Computed values

According to HSE06 ΔSCF on r2SCAN geometries, a Zn atom (neighbours O at 1.94, 1.96 and 2.07 Å; H at 1.62 Å; nearest metal Zn at 2.67 Å; 1.62 Å from the defect) at interstitial H (charge -1; as H on metal; nearest metals Zn at 1.6 Å, Zn at 1.7 Å, Ga at 2.7 Å, In at 2.9 Å and In at 3.3 Å) in amorphous phase of InGaZnO4 (3 K/ps quench) (remark: not checked against measurements; a learned potential made the glass; usually not the lowest form at this charge; without the cell's charged background, about 0.2 eV higher per unit of positive charge) has a core-level Zn 2p binding-energy shift (relative to its element's mean in the defect-free film) of 0.12 eV.